{"compound": "amorphous Al2O3 surface with an OH density of 7.2 nm⁻²", "system": "reaction O-[C4H11Si]* + MoCl5 → O-MoCl4* + [C4H11Si]Cl at a full inhibitor layer of butylsilane (bound by SiH3(nBu) + H* → SiC4H11* + H2; 2.7 per nm²), 1.11 nm² cell", "method": "r²SCAN+rVV10", "remark": "not checked against measurements; an unconfirmed saddle; one patch of a glass that a learned potential made; the slab has a lower form", "saddle-point energy relative to the isolated reactants [eV]": -0.42, "transition-state energy relative to the adsorbed state [eV]": 0.63}
{"compound": "amorphous Si3N4 with 4.3 NH2 and 4.3 NH per nm²", "system": "reaction [C2H3O2]* + Ti(NMe2)4 → NMe2* + [C2H3O2]Ti(NMe2)3 (Ti(NMe2)4 = tetrakis(dimethylamido)titanium) at a full inhibitor layer of acetic acid (bound by AcOH + NH2* → C2H3O2* + NH3; 4.3 per nm²), less one molecule per cell,, 1.16 nm² cell", "method": "HSE06-D3(BJ)//r²SCAN+rVV10", "remark": "not checked against measurements; its edge-sharing tetrahedra may be unusually reactive; one patch of a glass that a learned potential made; the slab has a lower form", "saddle-point energy relative to the isolated reactants [eV]": 2.24, "transition-state energy relative to the adsorbed state [eV]": 3.12, "energy of the adsorbed products relative to the separated reactants [eV]": -1.20, "E(separated products) − E(separated reactants) [eV]": -0.67}
{"compound": "bare Ru(0001)", "system": "reaction HfCl4 → HfCl3* + Cl* at a full inhibitor layer of ethanol (bound by EtOH → C2H5O* + ½ H2; 5.7 per nm²), 1.57 nm² cell", "method": "r²SCAN+rVV10", "remark": "not checked against measurements; a higher saddle may lie on the way; from a constrained structure, not a true saddle; the inhibitors move aside, over an unknown barrier; the top may be a constrained point on the way into the layer", "saddle-point energy relative to the isolated reactants [eV]": 0.14, "ΔETS, inhibited minus uninhibited surface, each at its best site [eV]": 2.95}
{"compound": "amorphous SiO2 with 4.1 OH per nm²", "system": "reaction O-H* + MoOCl4 → O-MoOCl3* + HCl at a full inhibitor layer of trimethoxy(propyl)silane (bound by Si(nPr)(OMe)3 + H* → SiC5H13O2* + CH4O; 2.8 per nm²), less one molecule per cell,, 1.45 nm² cell", "method": "r²SCAN+rVV10", "remark": "not checked against measurements; one patch of a glass that a learned potential made; the slab has a lower form", "saddle-point energy relative to the isolated reactants [eV]": -0.24, "transition-state energy relative to the adsorbed state [eV]": 0.81, "ΔETS, inhibited minus uninhibited surface, each at its best site [eV]": 0.20, "energy of the adsorbed products relative to the separated reactants [eV]": -0.54, "E(separated products) − E(separated reactants) [eV]": 0.19}
{"compound": "amorphous HfO2 with 6.7 OH per nm²", "system": "reaction [C6H6N]* + MoO2Cl2 → Cl* + [C6H6N]MoO2Cl at a full inhibitor layer of aniline (bound by aniline + OH* → C6H6N* + H2O; 4.2 per nm²), 1.19 nm² cell", "method": "HSE06-D3(BJ)//r²SCAN+rVV10", "remark": "not checked against measurements; an unconfirmed saddle; one patch of a glass that a learned potential made", "saddle-point energy relative to the isolated reactants [eV]": 0.25, "transition-state energy relative to the adsorbed state [eV]": 0.83}
{"compound": "clean (110) facet of W", "system": "reaction Mo(CO)6 → Mo(CO)6* (between the inhibitors) at a full inhibitor layer of 2,2,6,6-tetramethyl-3,5-heptanedione (enol) (bound by Hthd → C11H19O2* + ½ H2; 1.3 per nm²), 1.48 nm² cell", "method": "r²SCAN+rVV10", "remark": "not checked against measurements; the top may be a constrained point on the way into the layer", "saddle-point energy relative to the isolated reactants [eV]": 0.55}
{"compound": "bare TiN(100)", "system": "reaction [C6H5N]H* + Ru(EtCp)(dmpd) → [C6H5N]Ru(EtCp)* + Hdmpd (Ru(EtCp)(dmpd) = (2,4-dimethylpentadienyl)(ethylcyclopentadienyl)ruthenium) at a full inhibitor layer of aniline (bound by aniline → C6H6N* + ½ H2; 4.5 per nm²), 1.78 nm² cell", "method": "optB88-vdW//r²SCAN+rVV10", "remark": "not checked against measurements; from a constrained structure, not a true saddle", "saddle-point energy relative to the isolated reactants [eV]": 6.47}
{"compound": "hydroxylated m-ZrO2(-111), bridging OH coverage 4.5 nm⁻²", "system": "reaction O-H* + Ru(tmm)(CO)3 → O-Ru(CO)3(tmm·H)* (Ru(tmm)(CO)3 = tricarbonyl(trimethylenemethane)ruthenium) at a full inhibitor layer of (dimethylamino)trimethylsilane (bound by SiMe3(NMe2) + H* → SiC3H9* + C2H7N; 3.0 per nm²), 1.33 nm² cell", "method": "ωB97M-V//r²SCAN+rVV10", "remark": "not checked against measurements; from a constrained structure, not a true saddle", "saddle-point energy relative to the isolated reactants [eV]": 3.81, "transition-state energy relative to the adsorbed state [eV]": 4.31, "ΔETS, inhibited minus uninhibited surface, each at its best site [eV]": 3.36}